Simulation summary

formula; symmetry; method; shear modulus G [GPa]; modulus of elasticity [GPa]
Li3ScBi2; P-3m1; r2SCAN meta-GGA; 31; 75